Simulation summary

Calculations on tetragonal CaLaSe2(001) (I41/amd) (d_slab = 14.8 Å) with r²SCAN yield a mean nearest-neighbour (NN) spacing of 2.943 Å, a geometric slab thickness excluding atomic radii of 12.35 Å and a minimum distance between any two atoms of 2.831 Å.